Simulation summary

compound	symmetry	case	theory	result
AgMgGaTe3	Cm	-	HSE06 hybrid DFT	total magnetic moment per atom 0.0 μB per atom
Cu2CdSnSe2S2	C2	-	HSE06 hybrid DFT	calculated electronic band gap 0.9 eV
Cu2CdSiSe4	I-42m	-	r2SCANh	formation enthalpy -0.5 eV atom⁻¹
ordered Ga0.5Al0.5Sb	R3m	-	HSE06 hybrid DFT	calculated electronic band gap 1.0 eV
In2Se3	P-3m1	-	an independent-particle absorption spectrum (r2SCAN, shifted to r2SCAN+rVV10's gap)	calculated offset of the absorption edge above Eg 0.57 eV
(101)-oriented ZrPdSb surface	Pnma	-	DFT (PBEsol)	surface energy γ 1.4 J m⁻²
Eu2AsCl	R-3m	-	r2SCAN meta-GGA	largest atom-resolved magnetic moment 6.83 μ_B; magnetization 1.43 T; energetic preference for ferromagnetism over the lowest-lying alternative ordering 13 meV per magnetic atom
Sc4AsTe3	Cmmm	(010) surface	r2SCAN+rVV10	surface energy γ 0.6 J m⁻²